Compound  Symmetry  Functional  Remark  Result
Sb2Se2BrCl  Cm, no. 8  rVV10  -  orientationally averaged effective hole mass (harmonic average) 0.638 mₑ; G_Hill 13.54 GPa; aggregate Young's modulus Y (VRH) 34.79 GPa; largest normal-mode wavenumber at the simulation cell's Brillouin-zone center 214.8 cm-1; ΔH_mix relative to SbSeCl (P63mc) and SbSeBr (P63mc) 1.873 meV/atom; isotropic Poisson ratio (VRH) 0.285
KSbS2  P-3m1  r2SCAN  -  orientationally averaged effective hole mass (harmonic average) 0.953 mₑ
CaBiS2Br  C2/m  rev-vdW-DF2  -  orientationally averaged effective hole mass (harmonic average) 2.314 mₑ; G_Hill 19.10 GPa; aggregate Young's modulus Y (VRH) 48.51 GPa; isotropic Poisson ratio (VRH) 0.270; polycrystalline longitudinal sound velocity 3.541 km/s
BeZn2CdTe4  P-42m, no. 111  AM05  -  orientationally averaged effective hole mass (harmonic average) 0.225 mₑ
In3Ga2As5  Imm2, no. 44  HSE06  -  orientationally averaged effective hole mass (harmonic average) 0.088 mₑ
SrMg2Ti2O7  Imm2  PBEsol  -  orientationally averaged effective hole mass (harmonic average) 1.548 mₑ
RbCdTlCl6  P312  r2SCAN+SOC  doubtful  orientationally averaged effective hole mass (harmonic average) 3.969 mₑ
Ba4SrAu2S4O4  Immm, no. 71  PBEsol  doubtful  orientationally averaged effective hole mass (harmonic average) 0.730 mₑ